Calculated properties

crystal & case & method & remark & result \\
\hline
gas-phase ion-pair formation e⁻ + Et2O → OEt⁻ + C2H5⁺ + e⁻ & parent molecule: diethyl ether & ωB97M-V//ωB97X-D3(BJ) & not checked against measurements & thermodynamic threshold energy at 0 K 9.97 eV \\
Yb-doped polar orthorhombic Hf$_{0.5}$Zr$_{0.5}$O$_{2}$ (Pca2₁) with Yb on 6.25% of cation sites and charge-compensating vacancies on 1.56% of O sites & fully relaxed, one Hf$_{15}$Zr$_{15}$Yb$_{2}$O$_{63}$ SQS, uniform switching through the tetragonal P4_2/nmc structure & GGA-PBEsol & not checked against measurements & polarization switching barrier 43.2 meV per formula unit; energy of the switched state referenced to the as-built state, dopants staying on the same sites 11.2 meV per formula unit; spontaneous polarization P$_{s}$ (half the switched charge along c) 49.9 μC/cm2 \\